{"formula": "MgCdAg2", "sg": "Fm-3m", "xc": "OFR2", "density of states within about 0.2 eV of the Fermi level [states/eV per atom]": 0.260, "mean Fermi velocity [10⁵ m/s]": 13.72}
{"formula": "tetragonal HfZrCu", "sg": "P4/mmm", "case": "on the lattice of HfTiCu", "xc": "r²SCAN", "density of states within about 0.2 eV of the Fermi level [states/eV per atom]": 0.465, "Drude plasma energy (mean over directions) [eV]": 3.864, "Drude plasma energy (in the basal plane) [eV]": 4.081, "Drude plasma energy (along c) [eV]": 3.388, "resistivity times mean free path, ρλ (mean over directions) [10⁻¹⁶ Ω m²]": 16.73, "resistivity times mean free path, ρλ (in the basal plane) [10⁻¹⁶ Ω m²]": 14.39}